Simulation summary

At the HSE06 level, the Li_Ga–F_i pair in wurtzite gallium(III) nitride in P63mc, hexagonal (remark: Li_Ga–F_i(0) can rearrange into a lower defect; Li_Ga–F_i can rearrange into a lower defect; F_i can rearrange into a lower defect) shows a binding energy of the complex (Li_Ga^{-} + F_i^{+} -> (Li_Ga-F_i)^{0}, isolated defects minus complex) of 2.38 eV.
At the HSE06 level, Sn on In's site next to Sn on In's site in zinc-blende InP in F-43m shows a binding energy of the complex (Sn_In^{+} + Sn_In^{+} -> (Sn_In-Sn_In)^{2+}, isolated defects minus complex) of -0.29 eV.
At the r²SCAN level, the CrB-type ThCo(010) surface (terminated by Th over Co) shows an isotropic part of the surface stress tensor (positive for tension) of 2.4 N/m.
At the r²SCAN level, the Hf_Si–O_i pair in low quartz (silicon dioxide) (remark: Hf_Si–O_i(+1) is lower with its parts further apart) shows a binding energy of the complex (Hf_Si^{0} + O_i^{+} -> (Hf_Si-O_i)^{+}, isolated defects minus complex) of 0.58 eV.